Computed values

crystal  space group  method  resistivity at 300 K with current parallel to a [micro-ohm cm]  resistivity parallel to c at 300 K [micro-ohm cm]
intermetallic YCoGa5  P4/mmm  r2SCAN  12  25